Calculated properties

Calculations on gaseous NiCl2(thf) (name: dichloro(tetrahydrofuran)nickel) with G0W0@ωB97X-D3(BJ)//ωB97X-D3(BJ) (remark: not checked against measurements) yield a binding energy of occupied level 13 (counted from the highest, with levels of like energy grouped) of 12.2 eV, a binding energy of occupied level 14 (counted from the highest, with levels of like energy grouped) of 13.1 eV, a binding energy of occupied level 15 (counted from the highest, with levels of like energy grouped) of 13.2 eV, a binding energy of occupied level 16 (counted from the highest, with levels of like energy grouped) of 13.3 eV, a binding energy of occupied level 17 (counted from the highest, with levels of like energy grouped) of 13.3 eV and a binding energy of occupied level 18 (counted from the highest, with levels of like energy grouped) of 13.5 eV. With G0W0@ωB97X-D3(BJ)//ωB97X-D3(BJ), we obtain for gaseous NiBr2 (name: nickel dibromide) (remark: not checked against measurements) a binding energy of occupied level 13 (counted from the highest, with levels of like energy grouped) of 24.0 eV and a binding energy of occupied level 14 (counted from the highest, with levels of like energy grouped) of 24.2 eV. With G0W0@ωB97X-D3(BJ)//ωB97X-D3(BJ), we obtain for gaseous GaCl(NMe2) (name: chloro(dimethylamido)gallium) (remark: not checked against measurements) a binding energy of occupied level 13 (counted from the highest, with levels of like energy grouped) of 16.5 eV, a binding energy of occupied level 14 (counted from the highest, with levels of like energy grouped) of 20.4 eV, a binding energy of occupied level 15 (counted from the highest, with levels of like energy grouped) of 23.1 eV, a binding energy of occupied level 16 (counted from the highest, with levels of like energy grouped) of 24.3 eV, a binding energy of occupied level 17 (counted from the highest, with levels of like energy grouped) of 24.5 eV and a binding energy of occupied level 18 (counted from the highest, with levels of like energy grouped) of 26.6 eV. Calculations on gaseous iPr-fmd (name: the neutral radical of the N,N'-diisopropylformamidinato ligand) with G0W0@ωB97X-D3(BJ)//ωB97X-D3(BJ) (remark: not checked against measurements) yield a binding energy of occupied level 13 (counted from the highest, with levels of like energy grouped) of 14.5 eV, a binding energy of occupied level 14 (counted from the highest, with levels of like energy grouped) of 14.9 eV, a binding energy of occupied level 15 (counted from the highest, with levels of like energy grouped) of 15.2 eV, a binding energy of occupied level 16 (counted from the highest, with levels of like energy grouped) of 15.4 eV, a binding energy of occupied level 17 (counted from the highest, with levels of like energy grouped) of 16.6 eV and a binding energy of occupied level 18 (counted from the highest, with levels of like energy grouped) of 16.8 eV. With G0W0@ωB97X-D3(BJ)//ωB97X-D3(BJ), we obtain for gaseous BCl2(acac) (name: (acetylacetonato)dichloroborane) a binding energy of occupied level 13 (counted from the highest, with levels of like energy grouped) of 16.7 eV, a binding energy of occupied level 14 (counted from the highest, with levels of like energy grouped) of 17.8 eV and a binding energy of occupied level 15 (counted from the highest, with levels of like energy grouped) of 18.7 eV. Calculations on gaseous La(allyl)3 (name: tris(allyl)lanthanum) with G0W0@ωB97X-D3(BJ)//ωB97X-D3(BJ) (remark: not checked against measurements) yield a binding energy of occupied level 13 (counted from the highest, with levels of like energy grouped) of 25.0 eV and a binding energy of occupied level 14 (counted from the highest, with levels of like energy grouped) of 25.8 eV. Calculations on gaseous MoCl3Br2 (name: dibromotrichloromolybdenum) with G0W0@ωB97X-D3(BJ)//ωB97X-D3(BJ) (remark: not checked against measurements) yield a binding energy of occupied level 13 (counted from the highest, with levels of like energy grouped) of 14.0 eV, a binding energy of occupied level 14 (counted from the highest, with levels of like energy grouped) of 14.0 eV, a binding energy of occupied level 15 (counted from the highest, with levels of like energy grouped) of 14.3 eV, a binding energy of occupied level 16 (counted from the highest, with levels of like energy grouped) of 14.9 eV, a binding energy of occupied level 17 (counted from the highest, with levels of like energy grouped) of 24.3 eV and a binding energy of occupied level 18 (counted from the highest, with levels of like energy grouped) of 24.6 eV. Calculations on gaseous ReO(NH2) (name: amidooxorhenium) with G0W0@ωB97X-D3(BJ)//ωB97X-D3(BJ) (remark: not checked against measurements) yield a binding energy of occupied level 13 (counted from the highest, with levels of like energy grouped) of 27.2 eV and a binding energy of occupied level 14 (counted from the highest, with levels of like energy grouped) of 28.6 eV. Calculations on gaseous SiH(NH2)2 (name: diamidohydridosilicon) with G0W0@ωB97X-D3(BJ)//ωB97X-D3(BJ) (remark: not checked against measurements) yield a binding energy of occupied level 13 (counted from the highest, with levels of like energy grouped) of 27.1 eV. Calculations on gaseous MoH2F3 (name: trifluorodihydridomolybdenum) with G0W0@ωB97X-D3(BJ)//ωB97X-D3(BJ) (remark: not checked against measurements) yield a binding energy of occupied level 13 (counted from the highest, with levels of like energy grouped) of 36.9 eV. Calculations on gaseous SiMe2(NCO) (name: (isocyanato)dimethylsilicon) with G0W0@ωB97X-D3(BJ)//ωB97X-D3(BJ) (remark: not checked against measurements) yield a binding energy of occupied level 13 (counted from the highest, with levels of like energy grouped) of 19.4 eV, a binding energy of occupied level 14 (counted from the highest, with levels of like energy grouped) of 22.6 eV, a binding energy of occupied level 15 (counted from the highest, with levels of like energy grouped) of 23.3 eV, a binding energy of occupied level 16 (counted from the highest, with levels of like energy grouped) of 28.9 eV and a binding energy of occupied level 17 (counted from the highest, with levels of like energy grouped) of 33.7 eV. Calculations on gaseous GaMe(nPr) (name: methyl(propyl)gallium) with G0W0@ωB97X-D3(BJ)//ωB97X-D3(BJ) (remark: not checked against measurements) yield a binding energy of occupied level 13 (counted from the highest, with levels of like energy grouped) of 21.8 eV, a binding energy of occupied level 14 (counted from the highest, with levels of like energy grouped) of 21.8 eV, a binding energy of occupied level 15 (counted from the highest, with levels of like energy grouped) of 25.2 eV, a binding energy of occupied level 16 (counted from the highest, with levels of like energy grouped) of 25.3 eV and a binding energy of occupied level 17 (counted from the highest, with levels of like energy grouped) of 25.6 eV.